DFT results

Calculations on Ti3SnN (Cmcm) with r2SCAN yield a DOS within ~0.4 eV of EF of 0.598 states/eV per atom.

Calculations on Cs4KRb3Hg4Te4 (P222) with HSE06 yield an energy relative to the composition-weighted average of CsRbHgTe and CsKHgTe in their P4222 forms of 2.206 meV atom⁻¹.